(NH4)2SrFe(CN)6 (#14) was studied in r2SCAN+rVV10, where its elastic constant (C44) equals 8.1 GPa, its elastic constant (C55) equals 8.5 GPa, its elastic constant (C66) equals 16.7 GPa, its elastic constant (C15) equals 0.6 GPa, its elastic constant (C25) equals -0.3 GPa and its elastic constant (C35) equals 2.0 GPa. Chevrel-phase Mo6US8 was studied in DFT-r2SCAN, where its field gradient Vzz (Mo) equals 3.41 ×10²¹ V/m², its field gradient's asymmetry (Mo) equals 0.89, its quadrupole coupling size (Mo) equals 1.81 MHz and its highest NQR line (Mo) equals 0.488 MHz. SnSrS2 (#26) was studied in r2SCAN+rVV10, where its mean electron effective mass equals 0.23 electron masses. Within DFT-r2SCAN, RhInMgO4 (#91) is found to have an electron mass (in the ab plane) of 0.47 m_e and an electron mass (along c) of 0.45 m_e. Ba2Sb2O7 (#74) was studied in DFT-r2SCAN, where its shear modulus equals 76.3 GPa, its Young's modulus equals 193 GPa, its Poisson ratio equals 0.27, its density equals 6.42 g/cm³, its hydrostatic bulk modulus equals 139 GPa and its universal anisotropy index equals 0.21. Au3IrSr2Ge4 (#115) was studied in DFT-r2SCAN, where its interband ε2 (3 eV) equals 8.0 and its interband ε2 (5 eV) equals 7.3. TaScC (#59) was studied in DFT-r2SCAN, where its states at the Fermi level per eV per atom of its element (Sc 3d) equals 0.31, its states at the Fermi level per eV per atom of its element (Ta 5d) equals 0.49 and its states at the Fermi level per eV per atom of its element (C 2p) equals 0.062. Within DFT-r2SCAN, FeBiY2O7 (#74) is found to have a Neel temperature of 192 K, a mean field temperature of 371 K, a Curie Weiss temperature of -340 K, a magnon bandwidth of 42 meV, a fastest magnon speed of 21 km/s and a slowest magnon speed of 9.6 km/s. SnCu4Ni (#59) was studied in DFT-r2SCAN, where its volume equals 13 Å³ per atom. Within DFT-r2SCAN, AlPtSr2 (#38) is found to have a reflectance (450 nm) of 50 %, a reflectance (550 nm) of 50 %, a reflectance (633 nm) of 51 % and a reflectance (650 nm) of 52 %. Within DFT-r2SCAN, Sn4Zn3CuBa2 (#115) is found to have a nearest neighbours (Zn–Sn) of 2.69 Å, a nearest neighbours (Cu–Sn) of 2.72 Å and a nearest neighbours (Ba–Cu) of 3.57 Å. Within DFT-r2SCAN, ZnY2Si3 (#44) is found to have an interband ε2 (0.5 eV) of 57, an interband ε2 (0.75 eV) of 43, an interband ε2 (1 eV) of 36, an interband ε2 (1.25 eV) of 36, an interband ε2 (1.5 eV) of 29 and an interband ε2 (2 eV) of 19.